Calculated properties

With B3LYP-D4/C-PCM, we obtain for the reaction in which HO2⁻ in water oxidizes the silicon–silicon bond of the Si model cluster SiH2(SiH3)-SiH3 (reactants plus 3 explicit H2O, etchant conc. 1 M, multistep oxidative route) (remark: this method missed its lab check) a Gibbs energy change at 25 °C on going from the structure at the foot of the ωB97M-V barrier to the one at its top of 59.0 kJ/mol.
Calculations on an O atom (bonded to 1 In, 1 Ga and 1 Zn at 1.85 to 2.15 Å) in amorphous mixed oxide of indium, gallium and zinc in the atomic proportions 4:1:1 (defect-free, melt-quenched sample 2) with DFT (r2SCAN) (remark: such values missed their lab check; a learned potential made the glass) yield a ¹⁷O quadrupolar coupling constant C_Q of 4.69 MHz and an electric field gradient asymmetry parameter of 0.84.
With transition-state theory on optB88-vdW//r2SCAN+rVV10, we obtain for the reaction Hf(NEtMe)4 → Hf(NEtMe)3* + NEtMe* (Hf(NEtMe)4 = tetrakis(ethylmethylamido)hafnium) at a full inhibitor layer of butanethiol (bound by BuSH → C4H9S* + ½ H2; 5.7 per nm²), less one molecule per cell, on Ru(0001) (clean surface) (1.57 nm² slab cell, gas phase at 10 Pa) (remark: not checked against measurements; from a constrained structure, not a true saddle; with estimated vibrations) a log k (base 10, k in s⁻¹) for the surface reaction from the adsorbed state at 250 °C of -38.9.
With rev-vdW-DF2, we obtain for Mo substituting for one Si atom at a depth of 0.6 Å in Co/Si-terminated CoSi(100) a vertical position of Mo above the clean surface's outermost atoms of -0.65 Å, a Δr(Mo) relative to the lattice site of 0.04 Å, a shortest Mo–Co distance of 2.32 Å, a shortest Mo–Si distance of 2.71 Å, a Bader charge on Mo of 0.62 e and a largest host-lattice atomic displacement u_max of 0.11 Å.
With binary-encounter-Bethe (BEB) theory on Hartree-Fock orbitals with an ωB97M-V threshold, we obtain for gaseous SrCp (name: (cyclopentadienyl)strontium) (remark: not checked against measurements) a total electron-impact ionization cross section at 8 eV of 3.18 Å², a total electron-impact ionization cross section at 10 eV of 4.99 Å², a total electron-impact ionization cross section at 12 eV of 6.51 Å², a total electron-impact ionization cross section at 15 eV of 8.25 Å², a total electron-impact ionization cross section at 20 eV of 11.0 Å² and a total electron-impact ionization cross section at 30 eV of 14.4 Å².
Calculations on an O atom (bonded to 1 In, 2 Ga and 1 Zn; 2.72 Å from the defect) at an O vacancy holding one H (charge -1; as H on metal; the missing O was bonded to 1 In and 2 Ga; nearest metals Ga at 1.6 Å, Ga at 2.2 Å, In at 2.5 Å, Ga at 2.7 Å and Ga at 3.5 Å) in amorphous mixed oxide of indium, gallium and zinc in the atomic proportions 2:3:1 with DFT (r2SCAN) (remark: not checked against measurements; a learned potential made the glass; it may ionize in a larger cell; metals trap two of the electrons, and in HSE06 such forms are almost never as stable as charge +1; without the cell's charged background, about 0.2 eV higher per unit of positive charge; with the core hole its sign may differ) yield an initial-state O 1s core-level shift (CLS) from the mean O binding energy in the defect-free film of 0.46 eV and an O 1s binding energy shift without final-state effects, relative to the same atom in the absence of the defect of 0.05 eV.
Calculations on the reaction Si2H6(g) → Si2H5* + H* (dissociative adsorption) at the two atoms of one dimer (bare Ge and bare Ge) on H/Si(001)-(2×1), H-covered everywhere but the reaction site (surface cell area 2.36 nm²) with RPBE//r2SCAN+rVV10 (remark: r2SCAN+rVV10 missed its lab check on barriers) yield a barrier height referenced to the adsorbed state of 0.48 eV, an ETS relative to separated reactants of 0.65 eV, an Ea,rev of 1.70 eV and an overall energy barrier (largest rise from any state to a later one) of 0.65 eV.
Calculations on randomly distributed Ca vacancies in tetragonal CaAl4 (space group I4/mmm) (30% of Ca sites, equivalent to 6.0 per 100 total lattice sites) with r2SCAN on PBEsol geometries (remark: a cell changed shape, which a film might not allow) yield an approximate relative contribution of calcium to the PDOS at EF of 21 % and an approximate relative contribution of aluminum to the PDOS at EF of 79 %.
With r2SCAN+rVV10, we obtain for the Ruddlesden-Popper phase Sr3Ti2O7 (pseudomorphic (001) layer, equibiaxial strain -0.5%, crystal symmetry I4/mmm) (remark: not checked against measurements) a normalised weight w_O at the valence band edge of 0.98 and a titanium character of the conduction-band-edge states of 0.94.
With B2GP-PLYP-D3(BJ)//ωB97X-D3(BJ), we obtain for dissociative electron ionisation of an isolated IrH2F2 molecule giving neutral IrH2F, F⁺ and 2 outgoing electrons (remark: not checked against measurements) a thermochemical threshold Eth(0 K) of 21.48 eV.
With ωB97M-V//ωB97X-D3(BJ), we obtain for gaseous Hf(MeCp)2(OMe)⁺ (cation of: methoxobis(methylcyclopentadienyl)hafnium) a ground-state multiplicity of 1.
Calculations on the reaction MoO2HCl(g) → Mo(O)HCl(g) + O(g) with B2GP-PLYP-D3(BJ)//ωB97X-D3(BJ) (remark: not checked against measurements) yield a dissociation energy at 0 K of 6.60 eV.
Calculations on (2,4-dimethylpentadienyl)(ethylcyclopentadienyl)ruthenium adsorbed on a full inhibitor layer of butylphosphonic acid (bound by BuPO3H2 → PC4H10O3* + ½ H2; 5.6 per nm²), less one molecule per cell, on clean TiN(100) surface (1.78 nm² slab cell, gas phase at 10 Pa) with transition-state theory on optB88-vdW//r2SCAN+rVV10 (remark: not checked against measurements; with estimated vibrations) yield a log10(θ) at adsorption-desorption equilibrium for the intact molecule, 250 °C, reactions ignored of -6.9.
Calculations on subsurface interstitial C under the Ru/Si-terminated CsCl-type RuSi(110) surface (1.4 C atoms/nm², most stable site up to 2.15 Å deep) with BEEF-vdW on rescaled rev-vdW-DF2 geometries (remark: the same calculation in rev-vdW-DF2 missed its lab check on pure metals) yield an absorption energy E_abs (C from gaseous CH4 minus 2 H2, negative values exothermic) of 3.37 eV and a ΔE relative to on-surface C of 0.91 eV.
With LDA on rescaled PBEsol geometries, we obtain for the (3 -1 1) surface of Ir (space group Fm-3m) (unreconstructed, vicinal to (100)) (remark: not checked against measurements) a specific surface energy of 3.5 J/m^2.
With DLPNO-CCSD(T)/CBS//B3LYP-D4 plus ωB97M-V/SMD solvation, we obtain for acidic B–N hydrolysis (cluster: B(OH)2-NHSiH3, model for: SiBN, etchant: aq. H3O⁺) (3 additional explicit H₂O, etchant at 1 mol L⁻¹, associative reaction path) (remark: this method missed its lab check) a Gibbs energy change ΔG for forming the prereaction complex from the separated reactants at 25 °C of 35.1 kJ/mol, a G_rel of the 1st TS (forming B–O bond, 25 °C, zero at separated reactants) of 49.6 kJ/mol, a ΔG of the first intermediate (adduct) vs. separated reactants at 25 °C of 22.5 kJ/mol, a G_rel of intermediate 2 (adduct, 25 °C, reference: reactants at infinite separation) of 34.5 kJ/mol, a Gibbs free energy of TS3 (B-N bond cleavage) relative to the separated reactants at 25 °C of 46.7 kJ/mol and a ΔGPC relative to isolated reactants (T = 25 °C) of -19.8 kJ/mol.
Calculations on gaseous SnCl2(thf) (name: dichloro(tetrahydrofuran)tin) with ωB97M-V without VV10//ωB97X-D3(BJ) yield a molecular dipole moment of 5.48 D.
With LAK, we obtain for a stack of amorphous HfO2 between Pt(111) electrodes (interface 2) (remark: one small model of the interface; run without spin; the same calculation in HSE06 failed its lab check) a barrier for electron emission from the metal Fermi level to the oxide conduction band edge of 2.94 eV.
With r2SCAN+rVV10//rev-vdW-DF2, we obtain for CHC(a) → C2(a) + H(a) on the Mo(110) surface with a preadsorbed oxygen density of 14.3 atoms/nm² (1.12 nm² surface supercell) (remark: not checked against measurements; the surface itself rearranges; the layer rearranges into a higher form than its reference, and a lower one may exist; an adsorbed atom has sunk below the surface; the search may have missed a lower arrangement of the layer) a ΔE_rxn (species adsorbed separately) of 0.47 eV.
With PBEsol on r2SCAN geometries, we obtain for the mean line of the regular O atoms 3 to 5.5 Å from the metal in the monoclinic HfO2(010) in a stack of metal-insulator-metal stack of monoclinic (010) HfO2 with (001) TiN electrodes and an additional oxygen dose of 3.7 × 10¹⁴ atoms/cm² (remark: one small model of the interface) a spread (standard deviation) of initial-state 1s core-level shifts among oxygen atoms of 0.19 eV.
Calculations on a Ga atom (bonded to 5 O; to 4 O without the defect; 3.09 Å from the defect) at an O vacancy holding one H (charge -1; as H on metal; the missing O was bonded to 3 Ga; nearest metals Ga at 2.1 Å, Ga at 2.2 Å, Ga at 2.3 Å, Ga at 3.1 Å and Ga at 3.7 Å) in amorphous In-Ga-O with In:Ga = 1:5 with LAK on r2SCAN geometries (remark: such values missed their lab check; a learned potential made the glass; metals trap two of the electrons, and in HSE06 such forms are almost never as stable as charge +1; includes a lasting rearrangement of the glass) yield a ⁷¹Ga quadrupolar coupling constant C_Q of 9.5 MHz.
With RPBE//r2SCAN+rVV10, we obtain for the removal of one surface atom as H2O(g) on initially bare MgO(100) surface at HCl coverage of 5.7 nm⁻² (surface unit cell of 1.41 nm²) (remark: not checked against measurements; a rebuilt layer, which a real surface needn't reach; an upper bound) a lowest-energy removal cost among the sites examined, any ligands taken off the surface of 1.51 eV.
Calculations on an H atom (neighbours In at 2.19 Å (which has 5 O); nearest O at 2.55 and 2.68 Å; H at 0.787 Å) at an O vacancy holding two H (charge +1; as H2; the missing O was bonded to 2 In and 2 Zn; nearest metals In at 2.1 Å, Zn at 2.3 Å, In at 2.6 Å, Zn at 3.0 Å and Ga at 3.4 Å) in amorphous mixed oxide of indium, gallium and zinc in the atomic proportions 1:1:2 with HSE06 on r2SCAN geometries (remark: a learned potential made the glass; it may ionize in a larger cell; this form is never the stable one in HSE06) yield a s-like net spin within the atom's PAW radius of -0.005 electrons.
Calculations on dissociative electron ionisation of an isolated WO2H molecule giving neutral WO2, H⁺ and 2 outgoing electrons with r2SCAN-D4//ωB97X-D3(BJ) (remark: not checked against measurements) yield a thermochemical threshold Eth(0 K) of 16.94 eV.
With r2SCAN on HSE06 geometries, we obtain for the vacancy in cubic C (space group Fd-3m) (charge +1, spin 1/2, about C2v symmetry, nucleus: C with 4 C at 1.48 to 1.55 Å, 1.48 Å from the atom with the most spin, mean of 2 alike) a Voronoi atomic spin population ρ of 0.001 electrons.
Calculations on an O vacancy holding one H in amorphous In-Ga-Zn oxide (In:Ga:Zn = 5:1:3) (mean over sites) with HSE06 (relaxed in HSE06) (remark: a learned potential made the glass; not checked against measurements) yield a ΔEr per H, empty vacancy (charge 0) + H2(g) → filled vacancy (charge +1), Fermi level at the conduction-band minimum, negative = exothermic of -0.54 eV and a ΔEr per H, empty vacancy (charge +2) + H2(g) → filled vacancy (charge +1), Fermi level at the conduction-band minimum, negative = exothermic of -0.16 eV.
Calculations on the band of the bend of SiH bonded to Ge and two Si (2 modes per cell) at the reacting site before the step GeH3* → GeH* + H2(g) (at two bonded surface atoms (Ge-GeH3 and Ge-H)) on (110)-oriented silicon with hydrogen surface termination outside the reaction site (1.3 nm² supercell) with r2SCAN+rVV10 yield an intensity-weighted mean harmonic frequency of 630 cm^-1 and an ω_harm (D in place of H) of 475 cm^-1.
With r2SCAN+rVV10, we obtain for a free-standing (111) film of 8 cation layers cut from monoclinic (P21/c) Hf0.5Zr0.5O2 (Hf and Zr in alternate planes, with 4 H2O taken up on each face per 49 Å² cell) (remark: not checked against measurements; sensitive to the arrangement of H) an interlayer relaxation between cation layers 7 and 8 relative to the bulk (numbered from the surface with the higher vacuum level) of 0.3 %.
With ωB97X-D3(BJ), we obtain for gaseous Mo(CO)5(PMe3)⁻ (doublet, anion of: pentacarbonyl(trimethylphosphine)molybdenum) (remark: more diffuse functions might bind the anion more; the ion is at best metastable) a largest C–Mo–P bond angle of 179 °.
Calculations on a single copper adatom on copper (111) with palladium on a quarter of the top-layer lattice sites with DFT (PBEsol) (remark: not checked against measurements; the added element's arrangement is assumed) yield a surface migration energy by the hopping mechanism, easiest direction of 0.162 eV.
With r2SCAN+rVV10, we obtain for H2S/Re(0001), clean surface (molecularly adsorbed at 0.95 per nm²) (remark: at best metastable, as a reacted form is lower in r2SCAN+rVV10) a net Bader charge of the adsorbate of -0.14 e and an adsorption-induced work function change of -0.75 eV.
With DFT (r2SCAN), we obtain for an aluminum monovacancy in cubic LaAl2 (space group Fd-3m) a relaxation volume in a 96-site supercell of -3.6 Å³.